Calculated properties

Within PBEsol+DMFT, HfZr2Ti4N7 in R3m is found to have a largest lasting magnetic moment of any d shell in the paramagnetic regime of 0.124 Bohr magnetons and a largest equal-time local magnetic moment of any d shell of 1.437 Bohr magnetons.